Simulation summary

formula  symmetry  case  theory  result
ordered InSb0.5As0.5  P1  -  DFT (PBEsol)  energy relative to the Cm ordering 1.352 meV atom⁻¹
BaSr2Ti3O9  P-3m1  -1% biaxial strain in the (0001) plane  rigid-ion Morse (force field)  V/N 12.1 Å^3/atom